DFT results

With rev-vdW-DF2//r²SCAN+rVV10, we obtain for the reaction O-H* + Ru(cymene)(chd) → O-Ru(cymene)(chd·H)* (Ru(cymene)(chd) = (1,3-cyclohexadiene)(p-cymene)ruthenium) on hydroxylated (1̄11) surface of monoclinic ZrO₂, with 4.5 bridging OH groups per nm² (1.33 nm² supercell) (remark: not checked against measurements) an energy change of reaction from isolated reactants to adsorbed products of 0.02 eV.